Calculated properties

We ran r2SCAN meta-GGA on rock-salt ScS (Fm-3m) and found that its ρ is 3.62 g cm⁻³, its cohesive energy per atom is 5.60 eV/atom and its density of states at the Fermi energy is 0.512 per eV per atom. When it is measured, the density is 3.59 g/cm³ (pycnometry).
We ran r2SCAN meta-GGA on tetragonal SiS2 (P4_2/nmc, No. 137) and found that its ρ is 1.83 g cm⁻³ and its cohesive energy per atom is 4.25 eV/atom. Experiment gives SiS2 (Ibam) a density of 2020 kg/m³ (298 K) and a cohesive energy of 4.21 eV per atom (heats of formation).
When tetragonal MoGeSi (P4/nmm, No. 129) is calculated with r2SCAN meta-GGA, the ρ is 7.26 g cm⁻³, the cohesive energy per atom is 5.03 eV/atom and the density of states at the Fermi energy is 0.117 per eV per atom.
We ran r2SCAN+rVV10 on cubic barium lead selenide Ba3PbSe4 (Pm-3m, No. 221) and found that its ρ is 5.65 g cm⁻³, its E_compound − E_competing phases is 22 meV atom⁻¹ and its cohesive energy per atom is 4.51 eV/atom.
We ran r2SCAN+rVV10 on monoclinic gadolinium iridium telluride Gd4IrTe3 (P2_1/m, No. 11) and found that its ρ is 8.80 g cm⁻³, its E_compound − E_competing phases is 25 meV atom⁻¹, its cohesive energy per atom is 5.45 eV/atom and its density of states at the Fermi energy is 0.46 per eV per atom.
When Cs2NaCeF6 elpasolite is calculated with r2SCAN+U, the ρ is 4.62 g cm⁻³ and the E_compound − E_competing phases is 3 meV atom⁻¹.
We ran DFT (PBEsol) on Hf32CuC28S8 (P3m1) and found that its ρ is 11.24 g cm⁻³, its E_compound − E_competing phases is 64 meV atom⁻¹ and its density of states at the Fermi energy is 0.13 per eV per atom.
When tetragonal sodium thorium chloride Na2ThCl6 (P4_2/mnm, No. 136) is calculated with r2SCAN+rVV10, the ρ is 3.17 g cm⁻³, the E_compound − E_competing phases is 28 meV atom⁻¹ and the cohesive energy per atom is 4.20 eV/atom.